Computed values

Formula	Case	Functional	Remark	O 1s binding energy (referenced to the vacuum level of the adsorbate-free surface, calibrated to one measured line) [eV]	O 1s chemical shift referenced to the substrate's own O 1s line [eV]
hydroxylated monoclinic HfO₂(1̄11) surface (2.3 terminal OH/nm², 2.3 bridging OH/nm²)	surface O atom (bonded to 3 Hf, and to Si of the adsorbate; 1.2 Å below the adsorbate-free surface's top heavy atom) beside intact adsorbed Si(OEt)4, surface coverage 0.76 nm⁻²	PBEsol ΔSCF on r²SCAN+rVV10 geometries	its lab check passed, but had no case like this	535.59	0.24
α-cristobalite SiO₂ (101) with silanol number αOH = 4.9 nm⁻² (single silanols)	O atom (in C2H5Cl2HfO2; bonded to H, C and Hf) of the adsorbed product of the step O-HfCl3* + glycol → O-HfCl2(OCH2CH2OH)* + HCl (earlier: HfCl4 binds at O-H and loses Cl as HCl), surface coverage 0.61 nm⁻²	PBEsol ΔSCF on r²SCAN+rVV10 geometries	its lab check passed, but had no case like this; the product may have lower forms	540.24	2.29
a-Al₂O₃ with OH coverage of 7.2 nm⁻²	surface O atom (bonded to H and Al, and to Sn of the adsorbate; 0.2 Å below the adsorbate-free surface's top heavy atom) beside intact adsorbed SnCl4, surface coverage 0.90 nm⁻²	PBEsol ΔSCF on r²SCAN+rVV10 geometries	its lab check passed, but had no case like this; one small patch, and a learned potential made the glass; the surface is metastable, as it has a lower form	537.42	1.38